Crystal & Symmetry & Functional & Formation energy per atom [eV/atom] \\
\hline
NaSr$_2$O$_6$Br & Fm-3m & MACE-MPA-0 (machine-learned potential) & -1.54 \\